Simulation summary

With r2SCAN+D3(BJ)-ATM, we obtain for orthorhombic C₃H₂₀N₄O₁₀ (Fmm2) (external pressure of 1 GPa) an electron effective mass of 0.63 m_e.

With optB88-vdW, we obtain for cubic Cr₂Ti (Fd3̄m) (external pressure of 16 GPa) a mean density of states in a window of roughly ±0.2 eV centred on EF of 0.549 states/eV per atom.

With revTPSS, we obtain for monoclinic YLaCs₂O₄ (P2/m) an E_onset (α = 10 μm⁻¹) of 4.607 eV, a reflectivity R(λ = 589 nm) of 12.94 %, a refractive index at a wavelength of 589 nm of 2.124, an Im(ñ) at 589 nm of 0.000, a refractive index at a wavelength of 193 nm of 2.332 and an Im(ñ) at 193 nm of 0.964.

Calculations on rhombohedral Hg₃CdS₄ (R3m) (uniaxially strained by -2.4% along [112̄0]) with DFT-HSE06 yield a calculated lowest direct bandgap of 0.656 eV.

Calculations on trigonal Sn₃SSe₃Te₂ (P3m1) with HSE06+D3(BJ) (remark: doubtful: it includes the strain energy of another functional's geometry) yield a ΔHf of -0.31 eV/atom.

Calculations on Mo3Cr2 (P4/mmm) (+2.4% uniaxial strain along [001]) with DFT-PBEsol yield a mean density of states in a window of roughly ±0.2 eV centred on EF of 0.672 states/eV per atom, a strain energy Es of 8.875 meV per atom and a σ (uniaxial, tension positive) of 8.817 GPa.

Calculations on hexagonal GaNi₂Y (P6₃/mmc) with DFT-r2SCAN yield an atomic volume of 16.3 Å^3/atom.

Calculations on Ta2Co3Ir (R-3m) with DFT (LDA) yield a net magnetization of 0.28 μB/atom.

With DFT-PBEsol, we obtain for tetragonal Al₂InZr (P4/mmm) a bulk modulus of 99 GPa.

With MACE-MPA-0 (machine-learned potential), we obtain for tetragonal SbGaO₂Se (P4mm) (biaxially strained by +1.5% in the (001) plane) an atomic volume of 17.4 Å^3/atom.

Calculations on rhombohedral Bi₂AsS (R3̄m) with DFT-PBEsol yield a mean density of states in a window of roughly ±0.2 eV centred on EF of 0.457 states/eV per atom and an average Fermi velocity of 8.809 10⁵ m/s.

With MGGAC, we obtain for tetragonal Al₂OsB₂ (P4/mbm) a calculated energy band gap of 0.00 eV.